DFT results

Calculations on Hg4Pb4S7Se (Cm, no. 8) (same cell size and shape as Pb4Cd4S7Se) with DFT (PBEsol) yield a mean nearest-neighbour distance of 2.615 Å and an average nearest-neighbor distance at the 4-coordinate Hg site of 2.564 Å.
Calculations on a freestanding sheet of S2V (uniaxial strain of +1.5% parallel to the shortest primitive vector, no Poisson relaxation) with DFT (PBEsol) yield a mean nearest-neighbour distance of 2.340 Å, a separation of the outermost nuclei along the surface normal of 2.960 Å, a minimum first-shell coordination distance d_min of V of 2.340 Å and a longest V bond length in the first coordination shell of 2.349 Å.
Calculations on PtPdIr2Si4 (Pm) (on the lattice of PtPdNi2Si4) with DFT (PBE) yield a mean nearest-neighbour distance of 2.381 Å and an average nearest-neighbor distance at the 10-coordinate Ir site of 2.580 Å.
Calculations on HfO4Ti (P21/m, no. 11) (same cell size and shape as HfZrO4) with DFT (PBEsol) yield a mean nearest-neighbour distance of 1.956 Å and an average nearest-neighbor distance at the 4-coordinate Ti site of 1.951 Å.
With DFT (PBEsol), we obtain for Hf2N4Si (I-42d, no. 122) (same cell size and shape as Ge2SiN4) a mean nearest-neighbour distance of 1.816 Å and an average nearest-neighbor distance at the 4-coordinate Hf site of 2.050 Å.
With DFT (PBE), we obtain for TiInN2 (C2/m) (+1% uniaxial strain along [010], other dimensions held) a mean nearest-neighbour distance of 2.158 Å, a minimum first-shell coordination distance d_min of In of 2.228 Å and a longest In bond length in the first coordination shell of 2.399 Å.
Calculations on O8SeSnTe (P3m1, no. 156) (same cell size and shape as SnMoTeO8) with PBE+D3(BJ) yield a mean nearest-neighbour distance of 1.772 Å and an average nearest-neighbor distance at the 4-coordinate Se site of 1.676 Å.
With DFT (r2SCAN), we obtain for Br5CsIPdRb (Imm2, no. 44) (+3% shear deformation between [010] and [100]) a mean nearest-neighbour distance of 2.801 Å, a minimum first-shell coordination distance d_min of Br of 2.496 Å and a longest Br bond length in the first coordination shell of 2.530 Å.
Calculations on Fe3GaO6 (R3, no. 146) (same cell size and shape as InFe3O6) with DFT (PBEsol) yield a mean nearest-neighbour distance of 1.956 Å and an average nearest-neighbor distance at the 6-coordinate Ga site of 2.048 Å.
Calculations on Li2NbO6Ta (R3, no. 146) (+3.6% [0001] uniaxial strain, lateral dimensions fixed) with DFT (PBEsol) yield a mean nearest-neighbour distance of 1.937 Å, a minimum first-shell coordination distance d_min of Ta of 1.905 Å and a longest Ta bond length in the first coordination shell of 2.116 Å.
Calculations on CdTe5Zn4 (I-4m2, no. 119) (+1% [001] uniaxial strain, lateral dimensions fixed) with DFT-LDA yield a mean nearest-neighbour distance of 2.631 Å, a minimum first-shell coordination distance d_min of Te of 2.612 Å and a longest Te bond length in the first coordination shell of 2.767 Å.
With DFT-LDA, we obtain for CdCuO2 (P3m1, no. 156) (same cell size and shape as CuZnO2) a mean nearest-neighbour distance of 1.890 Å.